When a surface Hf atom (bonded to 6 O, and to O of the adsorbate; 2.0 Å below the adsorbate-free surface's top heavy atom) beside intact adsorbed acetone on (-111)-oriented monoclinic HfO2 after surface hydroxylation (2.3 × 10¹⁴ terminal and 2.3 × 10¹⁴ bridging OH groups/cm²) (surface concentration Γ = 0.76 nm⁻²) is calculated with PBEsol ΔSCF on r2SCAN+rVV10 geometries (remark: its lab check passed, but had no case like this; a bond of the surface opens; less sure for a transition metal in a compound), the hafnium 4f7/2 core-electron binding energy shift (ΔCEBE) from the same level in the substrate is -0.03 eV.